{"formula": "Ag2SnAsS4", "sg": "No. 1", "xc": "r2SCAN", "occupied As 4s band centre relative to EF [eV]": -10.74, "As 4p orbital occupancy per atom": 2.7, "S 3p orbital occupancy per atom": 4.6, "occupied S 3p band centre relative to EF [eV]": -3.42}
{"formula": "CuGe2As3", "sg": "No. 9", "xc": "r2SCAN", "occupied As 4s band centre relative to EF [eV]": -11.69, "As 4p orbital occupancy per atom": 3.6, "occupied As 4p band centre relative to EF [eV]": -3.96}
{"formula": "ThCo2As2", "sg": "P4/nmm", "xc": "r2SCAN", "occupied As 4s band centre relative to EF [eV]": -11.93, "As 4p orbital occupancy per atom": 3.5, "occupied As 4p band centre relative to EF [eV]": -4.36}
{"formula": "Y2W2Si2C", "sg": "No. 12", "xc": "r2SCAN", "occupied C 2p band centre relative to EF [eV]": -3.67}
{"formula": "EuRuOsP2", "sg": "No. 119", "xc": "r2SCAN", "occupied Os 5d band centre relative to EF [eV]": -3.35, "P 3p orbital occupancy per atom": 3.4, "occupied P 3p band centre relative to EF [eV]": -5.08}
{"formula": "InTiSe2", "sg": "No. 166", "xc": "r2SCAN", "occupied Se 4p band centre relative to EF [eV]": -3.56}
{"formula": "Y4SiAs2Se", "sg": "No. 119", "xc": "r2SCAN", "occupied As 4p band centre relative to EF [eV]": -2.47, "Se 4p orbital occupancy per atom": 4.6, "occupied Se 4p band centre relative to EF [eV]": -4.25}
{"formula": "CsBiCuTe3", "sg": "P21/m", "xc": "r²SCAN+rVV10", "occupied Cu 3d band centre relative to EF [eV]": -2.44, "Te 5s orbital occupancy per atom": 1.8, "occupied Te 5s band centre relative to EF [eV]": -10.52, "Te 5p orbital occupancy per atom": 4.6, "occupied Te 5p band centre relative to EF [eV]": -1.93}
{"formula": "Y4BSe2S", "sg": "No. 119", "xc": "r2SCAN", "occupied S 3p band centre relative to EF [eV]": -5.14}
{"formula": "La6Bi2As3Te", "sg": "No. 12", "xc": "r²SCAN+rVV10", "occupied Bi 6p band centre relative to EF [eV]": -1.89, "As 4s orbital occupancy per atom": 1.5, "occupied As 4s band centre relative to EF [eV]": -10.37, "As 4p orbital occupancy per atom": 3.8, "occupied As 4p band centre relative to EF [eV]": -2.44, "Te 5s orbital occupancy per atom": 1.6}
{"formula": "CaInBi2", "sg": "No. 123", "xc": "r²SCAN+rVV10", "occupied Bi 6p band centre relative to EF [eV]": -2.72}
{"formula": "Y8PTe4S3", "sg": "R-3m", "xc": "r²SCAN+rVV10", "occupied Te 5p band centre relative to EF [eV]": -4.03, "S 3p orbital occupancy per atom": 4.6, "occupied S 3p band centre relative to EF [eV]": -5.57}
{"formula": "Zr2V4Sn3C3", "sg": "No. 15", "xc": "r2SCAN", "occupied Sn 5p band centre relative to EF [eV]": -3.64, "C 2p orbital occupancy per atom": 3.3, "occupied C 2p band centre relative to EF [eV]": -4.01}
{"formula": "TlAg2PtBr8", "sg": "No. 2", "xc": "r²SCAN+rVV10", "occupied Pt 5d band centre relative to EF [eV]": -4.26, "Br 4p orbital occupancy per atom": 5.3, "occupied Br 4p band centre relative to EF [eV]": -2.77}
{"formula": "EuRu2P2", "sg": "No. 139", "xc": "r2SCAN", "occupied P 3p band centre relative to EF [eV]": -4.83}
{"formula": "Sn6SbAs2Te3", "sg": "C2/m", "xc": "r²SCAN+rVV10", "occupied Sb 5p band centre relative to EF [eV]": -3.04, "As 4s orbital occupancy per atom": 1.7, "occupied As 4s band centre relative to EF [eV]": -10.80, "As 4p orbital occupancy per atom": 3.6, "occupied As 4p band centre relative to EF [eV]": -3.18, "Te 5s orbital occupancy per atom": 1.8}
{"formula": "Y4Te3S", "sg": "No. 166", "xc": "r²SCAN+rVV10", "occupied S 3p band centre relative to EF [eV]": -5.63}
{"formula": "Y6PtP2Se3", "sg": "No. 12", "xc": "r2SCAN", "occupied Se 4p band centre relative to EF [eV]": -4.53}
{"formula": "Y6Si2AsS3", "sg": "C2/m", "xc": "r2SCAN", "occupied As 4p band centre relative to EF [eV]": -2.95, "S 3p orbital occupancy per atom": 4.7, "occupied S 3p band centre relative to EF [eV]": -4.77}
{"formula": "Y4GeCBi", "sg": "Cmcm", "xc": "r2SCAN", "occupied C 2p band centre relative to EF [eV]": -2.76, "Bi 6s orbital occupancy per atom": 1.6, "occupied Bi 6s band centre relative to EF [eV]": -11.78, "Bi 6p orbital occupancy per atom": 3.8, "occupied Bi 6p band centre relative to EF [eV]": -3.33}
{"formula": "Ag6AsCl12", "sg": "No. 148", "xc": "r²SCAN+rVV10", "occupied Cl 3p band centre relative to EF [eV]": -2.88}
{"formula": "Na4Ce3MnS8", "sg": "No. 166", "xc": "r2SCAN", "occupied S 3p band centre relative to EF [eV]": -2.65}
{"formula": "CeYC2Br2", "sg": "No. 8", "xc": "r²SCAN+rVV10", "occupied Br 4p band centre relative to EF [eV]": -4.26}
{"formula": "AgBiSn2S4", "sg": "No. 10", "xc": "r2SCAN", "occupied Sn 5s band centre relative to EF [eV]": -5.97, "Sn 5p orbital occupancy per atom": 1.6, "S 3p orbital occupancy per atom": 4.7, "occupied S 3p band centre relative to EF [eV]": -3.60}
{"formula": "MnSnS3", "sg": "No. 62", "xc": "r²SCAN+rVV10", "occupied S 3p band centre relative to EF [eV]": -3.52}
{"formula": "Y6Ge2AsSe3", "sg": "C2/m", "xc": "r²SCAN+rVV10", "occupied As 4s band centre relative to EF [eV]": -11.21, "As 4p orbital occupancy per atom": 4.0, "occupied As 4p band centre relative to EF [eV]": -3.06, "Se 4p orbital occupancy per atom": 4.7, "occupied Se 4p band centre relative to EF [eV]": -4.54}
{"formula": "La8Ge3SbTe4", "sg": "No. 166", "xc": "r²SCAN+rVV10", "occupied Te 5s band centre relative to EF [eV]": -11.63, "Te 5p orbital occupancy per atom": 4.5, "occupied Te 5p band centre relative to EF [eV]": -3.38}
{"formula": "La4GaCBi", "sg": "Cmcm", "xc": "r2SCAN", "occupied Ga 4p band centre relative to EF [eV]": -0.90, "C 2p orbital occupancy per atom": 3.1, "occupied C 2p band centre relative to EF [eV]": -1.90, "Bi 6s orbital occupancy per atom": 1.6, "occupied Bi 6s band centre relative to EF [eV]": -10.80, "Bi 6p orbital occupancy per atom": 3.8}
{"formula": "Ce2Co4GeP3", "sg": "No. 115", "xc": "r2SCAN", "occupied Ge 4s band centre relative to EF [eV]": -9.02, "Ge 4p orbital occupancy per atom": 2.7, "occupied Ge 4p band centre relative to EF [eV]": -3.70, "P 3p orbital occupancy per atom": 3.6, "occupied P 3p band centre relative to EF [eV]": -4.37}
{"formula": "NdAgAs2", "sg": "No. 62", "xc": "r2SCAN", "occupied As 4p band centre relative to EF [eV]": -2.76}
{"formula": "AgGaTe2", "sg": "No. 160", "xc": "r²SCAN+rVV10", "occupied Te 5s band centre relative to EF [eV]": -11.92, "Te 5p orbital occupancy per atom": 4.4, "occupied Te 5p band centre relative to EF [eV]": -3.32}
{"formula": "Y4InSnC2", "sg": "No. 187", "xc": "r2SCAN", "occupied Sn 5s band centre relative to EF [eV]": -6.88, "Sn 5p orbital occupancy per atom": 2.8, "occupied Sn 5p band centre relative to EF [eV]": -1.77, "C 2p orbital occupancy per atom": 3.4, "occupied C 2p band centre relative to EF [eV]": -1.57}